Calculated properties

Task: estimate the r²SCAN+rVV10 result for ordered HgMo₂Te₁.₅Se₂.₅ (Pm).
Answer: density 7.92 g/cm³, energy above competing phases 33 meV/atom and cohesive energy 3.79 eV/atom

Q: What does PBEsol give for Zr₆ReSb₂ (P6̄2m)?
A: The density is 8.48 g/cm³ and the states at Fermi level is 1.13 per eV per atom.

Q: What does r²SCAN+rVV10 give for KSbBr₄ (Pnna)?
A: The density is 3.88 g/cm³, the energy above competing phases is 24 meV/atom and the cohesive energy is 2.71 eV/atom.

Q: What does r²SCAN give for CsAg₃O₂ (P3̄m1)?
A: The density is 5.34 g/cm³, the energy above competing phases is 54 meV/atom and the cohesive energy is 2.96 eV/atom.

Q: What does r²SCAN give for AgGaSnS4 (I-4)?
A: The density is 4.19 g/cm³, the energy above competing phases is 28 meV/atom and the cohesive energy is 3.51 eV/atom.

Q: What does r²SCAN give for Ru₂AuAl₃ (P4/mmm)?
A: The density is 9.47 g/cm³, the energy above competing phases is 9 meV/atom, the cohesive energy is 5.16 eV/atom and the states at Fermi level is 0.21 per eV per atom.

Task: estimate the r²SCAN+rVV10 result for BaPb4Se5 (I4/mmm).
Answer: density 7.40 g/cm³, energy above competing phases 23 meV/atom and cohesive energy 3.79 eV/atom

Task: estimate the PBEsol result for Ti₂FeRu (Fm3̄m).
Answer: density 7.87 g/cm³ and states at Fermi level 0.24 per eV per atom

Q: What does r²SCAN+rVV10 give for NaAgIn4Pb (P4/mmm)?
A: The density is 7.55 g/cm³, the energy above competing phases is 64 meV/atom, the cohesive energy is 2.63 eV/atom and the states at Fermi level is 0.36 per eV per atom.

Task: estimate the r²SCAN+rVV10 result for RbCdSb (P6₃/mmc).
Answer: density 4.87 g/cm³, energy above competing phases 13 meV/atom and cohesive energy 2.15 eV/atom

Q: What does r²SCAN+rVV10 give for HfO(C₄O₄) (P4/m)?
A: The density is 3.55 g/cm³, the energy above competing phases is 379 meV/atom and the cohesive energy is 6.58 eV/atom.

Q: What does r²SCAN give for Ti₅C₃N₂ (R3̄m)?
A: The density is 5.11 g/cm³, the energy above competing phases is 5 meV/atom, the cohesive energy is 6.98 eV/atom and the states at Fermi level is 0.27 per eV per atom.

Q: What does r²SCAN give for CaPtAl (Pnma)?
A: The density is 7.29 g/cm³, the cohesive energy is 4.82 eV/atom and the states at Fermi level is 0.421 per eV per atom.

Q: What does r²SCAN give for ScRu₂In (Fm3̄m)?
A: The density is 9.16 g/cm³, the cohesive energy is 5.06 eV/atom and the states at Fermi level is 1.198 per eV per atom.

Task: estimate the PBEsol result for NaYN (P4/nmm).
Answer: density 3.36 g/cm³ and states at Fermi level 0.21 per eV per atom

Task: estimate the r²SCAN+rVV10 result for La₂Ru₂I (P6₃/mmc).
Answer: density 7.05 g/cm³, energy above competing phases 1 meV/atom, cohesive energy 5.35 eV/atom and states at Fermi level 0.31 per eV per atom

Q: What does r²SCAN+rVV10 give for NbNCl₂ (Imm2)?
A: The density is 3.47 g/cm³, the energy above competing phases is 294 meV/atom and the cohesive energy is 4.66 eV/atom.

Q: What does r²SCAN give for Rb₂Te₃ (Pnma)?
A: The density is 4.39 g/cm³, the energy above competing phases is -28 meV/atom and the cohesive energy is 2.54 eV/atom.

Task: estimate the PBEsol result for La₃Ga (Pm3̄m).
Answer: density 7.15 g/cm³ and states at Fermi level 1.34 per eV per atom

Q: What does r²SCAN+rVV10 give for K₂ZrS₃ (Cmc2₁)?
A: The density is 2.58 g/cm³, the energy above competing phases is 20 meV/atom and the cohesive energy is 4.56 eV/atom.

Task: estimate the r²SCAN result for KSr₂Cu₂ (P6̄m2).
Answer: density 2.93 g/cm³, energy above competing phases 21 meV/atom, cohesive energy 2.49 eV/atom and states at Fermi level 0.57 per eV per atom

Q: What does r²SCAN give for Zr₆AuBi (Pm3̄)?
A: The density is 9.03 g/cm³, the energy above competing phases is 18 meV/atom, the cohesive energy is 5.31 eV/atom and the states at Fermi level is 0.62 per eV per atom.

Q: What does r²SCAN+rVV10 give for ordered BiI₀.₇₅Br₀.₂₅ (Cm)?
A: The density is 6.82 g/cm³, the energy above competing phases is 18 meV/atom and the cohesive energy is 2.38 eV/atom.

Q: What does r²SCAN give for K2TiH6 (P-62m)?
A: The density is 2.14 g/cm³, the energy above competing phases is -3 meV/atom and the cohesive energy is 2.58 eV/atom.